{"compound": "reaction Ru(acac)2(CO)2* → Ru(acac)2(CO)* + CO* on Ru(0001) precovered with 12.6 Si per nm²", "system": "1.59 nm² cell, acac: acetylacetonate", "method": "r2SCAN+rVV10//rev-vdW-DF2", "remark": "the same calculation in rev-vdW-DF2 missed its lab check on clean surfaces' barriers; the layer has a lower arrangement that the search missed; the search may have missed a lower arrangement of the layer; DFT didn't follow the whole path", "ETS − E(gas-phase reactant) [eV]": -0.28}
{"compound": "O transfer to the surface (MoOCl4* → MoCl4* + O*) on the Si-terminated (112) slab of tetragonal MoSi2 with a preadsorbed Mo layer of 19.4 atoms nm⁻²", "system": "lateral cell area: 1.24 nm²", "method": "rev-vdW-DF2", "remark": "this method missed its lab check on clean surfaces' barriers; the barrier may be far too high, as the path may not begin at the reactant's lowest pose; the surface itself rearranges; the layer rearranges into a lower form than its reference; only an estimate, as no saddle converged", "ETS − E(gas-phase reactant) [eV]": -7.39}
{"compound": "reaction Cu(hfac)(vtms)* → Cu(CF3C(O)CC(CF3)O)(vtms)* + H* on Al-terminated θ-CuAl2(001) precovered with 15.9 Al per nm²", "system": "1.83 nm² cell, hfac: hexafluoroacetylacetonate, vtms: vinyltrimethylsilane, SiC5H12", "method": "optB88-vdW//rev-vdW-DF2", "remark": "the same calculation in rev-vdW-DF2 missed its lab check on clean surfaces' barriers; the barrier may be far too high, as the path may not begin at the reactant's lowest pose", "ETS − E(gas-phase reactant) [eV]": -0.58}
{"compound": "HCOOH* → CHOH* + O* on ethylbenzene-precovered Mo(110) (1.7 molecules/nm²)", "system": "1.75 nm² cell, PhEt: ethylbenzene", "method": "rev-vdW-DF2", "remark": "this method missed its lab check on clean surfaces' barriers; the search may have missed a lower arrangement of the layer; any barrier to entering the layer is left out", "ETS − E(gas-phase reactant) [eV]": -1.18}
{"compound": "reaction Ir(acac)(CO)2* → Ir(CH3C(O)CC(CH3)O)(CO)2* + H* on Ir(111) precovered with 6.2 CH3 per nm²", "system": "1.61 nm² cell, acac: acetylacetonate", "method": "RPBE//rev-vdW-DF2", "remark": "the barrier may be too high, as the path starts above the reactants' lowest state", "ETS − E(gas-phase reactant) [eV]": 4.19, "TS energy shift, covered minus clean surface, gas-referenced [eV]": 3.62}
{"compound": "Cl atom transfer from adsorbed SiHCl3 to the Si-terminated NiSi2(111) surface, leaving SiHCl2*", "method": "RPBE//rev-vdW-DF2", "ETS − E(gas-phase reactant) [eV]": 1.10}
{"compound": "loss of one H atom from adsorbed CH3CH2CH2CH3 to the W(110) surface, leaving CH3CH2CH2CH2* and H*", "method": "RPBE//rev-vdW-DF2", "ETS − E(gas-phase reactant) [eV]": 1.23}
{"compound": "Si2H6* dissociation into SiH3SiH2* + H* on the Rh(111) surface at an acac coverage of 1.9 nm⁻²", "system": "1.57 nm² cell, acac: acetylacetonate", "method": "r2SCAN+rVV10//rev-vdW-DF2", "remark": "the same calculation in rev-vdW-DF2 missed its lab check on clean surfaces' barriers; any barrier to entering the layer is left out; the saddle is mainly another motion than the bond's breaking; the slab's lower magnetic state isn't used", "ETS − E(gas-phase reactant) [eV]": 0.02}
{"compound": "the reaction PF3* → PF2* + F* on Al-terminated RuAl(100)", "method": "optB88-vdW//rev-vdW-DF2", "remark": "the same calculation in rev-vdW-DF2 missed its lab check; the saddle has no imaginary mode on a rigid slab; the top lies below the separated reactants or products", "ETS − E(gas-phase reactant) [eV]": -1.94}
{"compound": "reaction Si3H8* → SiH3SiH2* + SiH3* on Si-terminated C54-TiSi2(111) precovered with 10.3 Cl per nm²", "system": "lateral cell area: 1.36 nm²", "method": "r2SCAN+rVV10//rev-vdW-DF2", "remark": "the same calculation in rev-vdW-DF2 missed its lab check on clean surfaces' barriers; the layer has a lower arrangement that the search missed; the saddle has no imaginary mode on a rigid slab; the surface itself rearranges; counts from the reactant's rearranged layer; the top may be too high, as its layer is in a higher form than the reactant's; may include a further rebuilding of the surface", "ETS − E(gas-phase reactant) [eV]": 2.31}
{"compound": "the reaction SiF3N(CH3)2* → N(CH3)2* + SiF3* on Si-terminated CoSi2(111)", "method": "RPBE//rev-vdW-DF2", "remark": "only an estimate, as no saddle converged", "ETS − E(gas-phase reactant) [eV]": 1.78}
{"compound": "the reaction cyclo[CH(SiCl3)CHCHCHCH]* → cyclo[CH(SiCl2)CHCHCHCH]* + Cl* on Si-terminated Mo3Si(110)", "method": "RPBE//rev-vdW-DF2", "remark": "DFT didn't follow the whole path", "ETS − E(gas-phase reactant) [eV]": 1.02}
{"compound": "decomposition of adsorbed CH3CH2CH3 to adsorbed CH3CH2CH2 and adsorbed H on silicon-terminated HfSi(210) (indexed with b < c < a)", "method": "RPBE//rev-vdW-DF2", "ETS − E(gas-phase reactant) [eV]": 1.43}
{"compound": "CH4* → CH3* + H* on Hf/N-terminated HfN(100)", "method": "optB88-vdW//rev-vdW-DF2", "remark": "the same calculation in rev-vdW-DF2 missed its lab check", "ETS − E(gas-phase reactant) [eV]": 1.06}
{"compound": "SiH2Cl2* → SiHCl2* + H* on Ni/Si-terminated NiSi(111)", "method": "RPBE//rev-vdW-DF2", "ETS − E(gas-phase reactant) [eV]": 0.48}
{"compound": "the reaction CH3CH(CH3)CH3* → CH3CH(CH2)CH3* + H* on Al/Ir-terminated IrAl(110)", "method": "RPBE//rev-vdW-DF2", "ETS − E(gas-phase reactant) [eV]": 1.07}
{"compound": "the reaction Rh(acac)3* → Rh(CH3C(O)CHC(CH2)O)(acac)2* + H* on Si-terminated MnP-type RhSi(011) (axes b < a < c)", "system": "acac: acetylacetonate", "method": "RPBE//rev-vdW-DF2", "remark": "the barrier may be too low, as DFT didn't follow the whole path", "ETS − E(gas-phase reactant) [eV]": 1.98}